DFT results

According to rMS-RPBEl, the AgCdGaTe₃(010) surface in Cm (8.9 Å slab) has an EA of 3.60 eV. At the rVV10 level, a lead-for-titanium substitution in Ti₂WMoSe₈ in Imm2 (site fraction 1/4) shows a N(E) within ~0.4 eV of EF of 0.388 states/eV per atom. At the HISS+SOC level, Pb₅CdSe₃Te₃ in P1 shows a theoretical largest Eg near the Fermi energy of 0.486 eV and a theoretical energy gap between occupied and unoccupied states of 0.486 eV. At the DFT-PBEsol level, the ZnPbF₆(101̄0) surface in R3̄ (4.6 Å slab) shows an E_vac − E_VBM of 8.52 eV. At the DFT (LDA) level, NaCrF₆ in Fm3̄m shows a N(E) within ~0.2 eV of EF of 0.960 states/eV per atom, a spin polarisation in the vicinity of the Fermi level of 100 % and a maximum atom-resolved spin moment of 0.925 Bohr magnetons. At the DFT-HSE06 level, CsCo₃O₆ in C2/m shows a maximum atom-resolved spin moment of 0.613 Bohr magnetons. At the DFT-HSE06 level, the ZrTiSn(100) surface in I4/mmm (7.9 Å slab) (remark: doubtful) shows an E_vac − EF of 4.12 eV. According to DFT-PBEsol, Ta₃Ru₄Al in P4/mmm has a N(E) within ~0.2 eV of EF of 0.643 states/eV per atom, a shear modulus (VRH average) of 100.9 GPa, a Young's modulus E in the Hill approximation of 267.6 GPa, an elastic tensor component C11 of 420.5 GPa, an elastic tensor component C12 of 161.8 GPa and an elastic tensor component C13 of 197.8 GPa.